r2SCAN+rVV10 predicts that Mg2Te3Zn in Cc, #9 has a bulk-to-shear modulus ratio of 2.66, a compressional wave velocity of 3.83 km/s, a speed of sound (transverse waves) of 1.92 km/s, a Debye velocity of 2.15 km/s, a TD of 202 K and a κph,min of 0.43 W/m-K. r2SCAN gives AgAuO4Y2 in P-6m2, #187 a bulk-to-shear modulus ratio of 4.09, a compressional wave velocity of 4.81 km/s, a speed of sound (transverse waves) of 2.07 km/s, a Debye velocity of 2.33 km/s, a TD of 273 K and a κph,min of 0.77 W/m-K. r2SCAN predicts that Cu4Sc3Zr in P4/mmm, #123 (remark: metallic, and in good metals electrons carry most of the heat) has a bulk-to-shear modulus ratio of 2.47, a compressional wave velocity of 5.18 km/s, a speed of sound (transverse waves) of 2.66 km/s, a Debye velocity of 2.98 km/s, a TD of 344 K and a κph,min of 0.88 W/m-K. r2SCAN gives RhTaO4 in Cmmm a bulk-to-shear modulus ratio of 2.94, a compressional wave velocity of 6.54 km/s, a speed of sound (transverse waves) of 3.16 km/s, a Debye velocity of 3.55 km/s, a TD of 473 K and a κph,min of 1.4 W/m-K. r2SCAN+U gives DyMn2O5 in Pbam a bulk-to-shear modulus ratio of 1.95, a compressional wave velocity of 6.71 km/s, a speed of sound (transverse waves) of 3.70 km/s, a Debye velocity of 4.13 km/s, a TD of 554 K and a κph,min of 1.6 W/m-K. r2SCAN+rVV10 gives C10H8CdN6S2 in Cmce, #64 a bulk-to-shear modulus ratio of 2.11, a compressional wave velocity of 3.52 km/s, a speed of sound (transverse waves) of 1.90 km/s, a Debye velocity of 2.12 km/s, a TD of 277 K and a κph,min of 0.78 W/m-K. r2SCAN predicts that IrPd4In5 in P4/mmm (remark: metallic, and in good metals electrons carry most of the heat) has a bulk-to-shear modulus ratio of 3.87, a compressional wave velocity of 4.13 km/s, a speed of sound (transverse waves) of 1.81 km/s, a Debye velocity of 2.05 km/s, a TD of 236 K and a κph,min of 0.65 W/m-K. r2SCAN predicts that CuLuS2 in Pnma, #62 has a bulk-to-shear modulus ratio of 2.11, a compressional wave velocity of 4.53 km/s, a speed of sound (transverse waves) of 2.44 km/s, a Debye velocity of 2.72 km/s, a TD of 300 K and a κph,min of 0.72 W/m-K. r2SCAN+rVV10 gives BaBi2F12 in P1 a bulk-to-shear modulus ratio of 2.94, a compressional wave velocity of 2.39 km/s, a speed of sound (transverse waves) of 1.16 km/s, a Debye velocity of 1.30 km/s, a TD of 156 K and a κph,min of 0.42 W/m-K. r2SCAN+rVV10 predicts that C12H12Br2CdN2O2 in P-1, #2 has a bulk-to-shear modulus ratio of 1.90, a compressional wave velocity of 3.76 km/s, a speed of sound (transverse waves) of 2.09 km/s, a Debye velocity of 2.33 km/s, a TD of 320 K and a κph,min of 0.94 W/m-K. r2SCAN predicts that AlFeMo in I4mm, #107 (remark: metallic, and in good metals electrons carry most of the heat) has a bulk-to-shear modulus ratio of 1.67, a compressional wave velocity of 6.51 km/s, a speed of sound (transverse waves) of 3.76 km/s, a Debye velocity of 4.17 km/s, a TD of 522 K and a κph,min of 1.4 W/m-K. r2SCAN+U gives La2NiCoO6 in R-3 a bulk-to-shear modulus ratio of 2.31, a compressional wave velocity of 6.25 km/s, a speed of sound (transverse waves) of 3.27 km/s, a Debye velocity of 3.66 km/s, a TD of 483 K and a κph,min of 1.4 W/m-K.